First-principles data

[HSE] HgGaAlSiAs4 in P-42_1m: calculated band gap E_g = 1.5 eV
[r²SCAN] Zr4In2N in I4_1/amd: E_form = -0.8 eV atom⁻¹
[r²SCAN] ScZrTiB6 in P6mm: E_form = -1.0 eV atom⁻¹
[r2SCAN+D4] (0001)-oriented Zr2Al4C5 surface in R-3m: electron work function = 4.2 eV
[PBE0] NaScTi2O6 in R-3 (remark: without LO-TO splitting): highest-frequency Γ mode without LO–TO splitting = 714 1/cm
[r²SCAN] NaBaNb2O6 in Fm-3m, (100) surface: surface energy γ = 1.1 J/m2
[phonons alone in r2SCAN, at 300 K] Ni2Cu5Be in P4/mmm, spin-orbit: if heavy: electron-phonon resistivity ρ_e-ph at T = 300 K = 3.25 uOhm cm, electron mean free path λ at 300 K (r2SCAN, with any SOC correction) = 25.1 nm
[r²SCAN] (0001)-oriented Rb2Ba2Mg7Ga4F24 surface in P-3m1: ionization potential = 4.1 eV